Computed values

Task: estimate the DFT (r2SCAN) result for rock-salt UN (no spin).
Answer: ΔE$_f$ -1.35 eV/atom
As measured, UN (Fm-3m) has a formation enthalpy of -69.5 kcal/mol (298 K).

Q: What does DFT-PBE give for Al$_2$ZnLu$_2$Eu [I4/mmm, #139]?
A: The ΔE$_f$ is -0.34 eV/atom.

Q: What does r2SCAN+rVV10 give for Mn$_2$SeS [P$\bar{6}$m2, #187]?
A: The ΔE$_f$ is -1.01 eV/atom.

Task: estimate the DFT (r2SCAN) result for Ga$_2$Ir$_3$S$_2$ [R$\bar{3}$m, #166].
Answer: ΔE$_f$ -0.34 eV/atom

Task: estimate the r2SCAN+rVV10 result for KOH·H$_2$O [Cm, #8].
Answer: ΔE$_f$ -1.33 eV/atom
Experimentally, KOH(H2O) (phase not stated) has a formation enthalpy of -179.6 kcal/mol (298 K).

Q: What does DFT-PBE give for V3PtB4 [Pmmm]?
A: The ΔE$_f$ is -0.70 eV/atom.

Q: What does PBE0 give for La$_2$O$_6$S [C2/c, #15]?
A: The ΔE$_f$ is -2.86 eV/atom.

Q: What does DFT-PBE give for Eu$_2$Ca$_2$Sb$_2$O [I4/mmm, #139]?
A: The ΔE$_f$ is -1.57 eV/atom.

Q: What does DFT (r2SCAN) give for BeAl2S4 [I-42m]?
A: The ΔE$_f$ is -1.25 eV/atom.

Task: estimate the DFT (r2SCAN) result for NdHO [P$\bar{6}$2m, #189].
Answer: ΔE$_f$ -2.38 eV/atom

Task: estimate the hybrid DFT (HSE06) result for Cu$_4$CaP$_2$ [R$\bar{3}$m, #166].
Answer: ΔE$_f$ -0.50 eV/atom

Task: estimate the DFT-PBE result for AgFe2AsO6 [C2].
Answer: ΔE$_f$ -1.05 eV/atom

Q: What does DFT-PBE give for Ba$_2$RbIO$_6$ [P2$_1$/m, #11]?
A: The ΔE$_f$ is -1.71 eV/atom.

Q: What does HSE06+D3 give for Pb$_2$P$_2$Se$_6$ [P2$_1$/c, #14]?
A: The ΔE$_f$ is -0.40 eV/atom.

Q: What does DFT (r2SCAN) give for LuTlF$_6$ [P2$_1$/m, #11]?
A: The ΔE$_f$ is -3.20 eV/atom.

Task: estimate the DFT-PBE result for NaLu3O4Cl2 [Cmcm].
Answer: ΔE$_f$ -2.75 eV/atom